Calculated properties

Task: estimate the DFT-LDA result for a sheet of CrSCl (remark: doubtful).
Answer: ionization potential 6.3 eV

Q: What does LAK give for an ultrathin sheet of InGaSSe2 (parallel bilayer, Se-on-Se stacking) (remark: doubtful: the smearing may have much effect on the result)?
A: The ionization potential is 3.8 eV.

Task: estimate the r²SCAN+D3(BJ) result for an ultrathin sheet of Sb2S2Te.
Answer: ionization potential 6.0 eV

Task: estimate the r²SCAN+rVV10+SOC result for a sheet of PbAt2 (two layers, turned 180°, At over At).
Answer: ionization potential 5.2 eV

Q: What does DFT-LDA give for an ultrathin sheet of Po3Bi2 (bilayer, one layer rotated by 180°, Po over deeper-lying Po) (remark: doubtful)?
A: The ionization potential is 4.8 eV.